Simulation summary

At the PET-OMAD-S (machine-learned potential) level, a substitutional Ti impurity at the Sn site (site 1 of 2) in SnS₂ (R3̄m) (1-in-12 replacement) (remark: doubtful: it includes the strain energy of another functional's geometry) shows a substitutional energy of -2.18 eV.
According to r2SCAN, a SrGaN(1 0 0) slab (P4/nmm) (film 3.8 angstroms in thickness) has a theoretical lowest direct bandgap of 1.041 eV.
At the r2SCAN level, InGa₂Al₅N₈ (P3m1) shows a cell parameter a of 3.173 Å and a c of 20.65 Å.
According to r2SCAN, Nb₄Co₃ (P6/mmm) has an average DOS within approximately ±0.4 eV of the Fermi level of 1.010 states/eV per atom.
At the PBEsol level, a Cu₂CdGeS₃Se(0 1 0) slab (Cm) (film 7.8 angstroms in thickness) shows an ionisation energy of 5.61 eV.
At the vdW-DF2 level, a substitutional Co impurity at the Ta site in wolframite-type InTaO₄ (1-in-4 replacement) (remark: doubtful: it includes the strain energy of another functional's geometry) shows a substitutional energy of 9.11 eV.
According to HSE06, a Zr₂NbPd(1 1 0) slab (P4/mmm) (film 9.5 angstroms in thickness) (remark: doubtful: it includes the strain energy of another functional's geometry) has a surface energy of 1.87 J/m2.
According to r2SCAN, a Cd₂HgZn₂Se₅(112̄0) slab (R3m) (film 6.3 angstroms in thickness) has a surface energy of 0.34 J/m2.
According to HSE06, the (110) surface of Cs2Pt2NiSe4 (Fmmm) (5.7 Å film) has a theoretical band gap of 0.58 eV.
At the r2SCAN level, a substitutional S impurity at the B site in UCo₄B (P6/mmm) (25% S doping) (remark: doubtful) shows an average DOS within approximately ±0.4 eV of the Fermi level of 0.915 states/eV per atom, a spin polarization near the Fermi level of -52.26 %, a net spin magnetic moment per cell of 4.322 Bohr magnetons and a largest atomic spin magnetic moment of 2.378 Bohr magnetons.
At the r2SCAN+rVV10 level, Cd substituting for Zn in KLiZnO2 (C2/m) (1 in 6) shows a substitutional energy of 1.27 eV.
At the MACE-MPA-0 (machine-learned potential) level, CaIrSn (P4/nmm) (remark: without LO-TO splitting) shows a highest Γ-point phonon frequency of 164 cm⁻¹.
According to r2SCAN, CdO (P6₃/m) has a cell parameter a of 8.620 Å, a c of 3.716 Å, a ρ of 5.351 g/cm³, a mean nearest-neighbour distance of 2.134 Å and a shortest interatomic contact of 2.134 Å. As measured, CdO (cubic, Fm-3m) has a density of 8.192 g/cm³.
According to HISS, a Fe₄Pd₄Ni(0 0 1) slab (I4/mmm) (film 3.6 angstroms in thickness) has a theoretical band gap of 0.00 eV.
At the r2SCAN level, a substitutional Ba impurity at the La site in LaYbS₃ (Cmcm) (1-in-6 replacement) (remark: doubtful) shows an average DOS within approximately ±0.4 eV of the Fermi level of 2.441 states/eV per atom.
According to LDA, a substitutional Te impurity at the As site in ZnIn₂SnAs₄ (I4̄2m) (1-in-16 replacement) (remark: doubtful: it includes the strain energy of another functional's geometry) has a substitutional energy of 0.35 eV.
At the HSE06 level, a tetragonal scheelite LuNbO₄(0 0 1) slab (film 8.1 angstroms in thickness) shows a mean nearest-neighbour distance of 1.913 Å, a film thickness (nucleus to nucleus) of 7.264 Å and a shortest interatomic contact of 1.821 Å.
According to PBEsol+DMFT, an InMnF₃(1 0 0) slab (C2/m) (film 21.6 angstroms in thickness) (remark: not the ground state) has a theoretical band gap of 3.18 eV.
According to r2SCAN, a substitutional Zr impurity at the Ta site (4-fold site) in Ta₅B₂Ge (Fmmm) (1-in-20 replacement) has a cell parameter a of 8.867 Å, a lattice parameter b of 8.868 Å, a c of 11.62 Å, an avg. dopant–NN distance (4 neighbors) of 2.535 Å and a ΔV_atom/V_atom of 0.799 %.
According to PBEsol+DMFT, a neutral Sc-on-Ru antisite in Sc₅RuPd₄ (P4/mmm) (40-site supercell) has a highest long-lived on-site d-electron moment in the paramagnetic (PM) phase of 0.019 Bohr magnetons and a maximum instantaneous local moment of a d shell of 1.463 Bohr magnetons.
At the vdW-DF3-opt1 level, a CoCuIn₃(112̄0) slab (P3m1) (film 6.6 angstroms in thickness) shows a work function Φ of 4.54 eV.
At the r2SCANh level, a substitutional Cd impurity at the Zn site in Zn₂Si₃O₈ (C2/m) (1-in-6 replacement) shows a theoretical widest band gap in the vicinity of the Fermi level of 4.709 eV and a theoretical occupied-unoccupied gap of 4.709 eV.
At the PBEsol level, ordered Hg₀.₅Zn₀.₅Te (P1) shows a theoretical occupied-unoccupied gap of 0.047 eV.
According to HSE06, CsYSnCl₆ (P312) has a theoretical widest band gap in the vicinity of the Fermi level of 4.809 eV and a theoretical occupied-unoccupied gap of 4.809 eV.
According to LDA, an AgOF(0 1 0) slab (C2/m) (film 7.2 angstroms in thickness) (remark: doubtful: it includes the strain energy of another functional's geometry) has a surface energy of 0.34 J/m2.
According to PBEsol, a neutral missing Au atom (10-fold site) in Ti₃Au₄ (I4/mmm) (35-atom cell, Au-rich growth conditions) has a formation energy E_f of 1.72 eV.
At the r2SCAN level, V₃Zn₃Al (P6₃/m) shows an E_f of -0.10 eV per atom.
At the optPBE-vdW level, an ordered Mg₀.₅Zn₂.₅Hf₂(1 1 0) slab (P4/mmm) (film 4.6 angstroms in thickness) shows a work function Φ of 4.12 eV.
At the MS0 level, a neutral missing Rh atom (next to 6 Rh and 8 Sc) in Sc₄Rh₅In (P4/mmm) (40-site supercell) shows a theoretical occupied-unoccupied gap of 0.000 eV.
According to PBEsol, Ni substituting for Si (next to 6 Hf and 2 Si) in HfSi2 (C2/c) (1 in 20) has a substitutional energy of -0.08 eV.
According to HSE06, a substitutional W impurity at the Hf site in ScHfPd₄Ga₂ (P6̄m2) (1-in-4 replacement) has an average DOS within approximately ±0.4 eV of the Fermi level of 0.438 states/eV per atom.
At the mBEEF level, a La₄InGa₂(101̄1) slab (R3̄m) (film 4.5 angstroms in thickness) shows a work function Φ of 2.35 eV.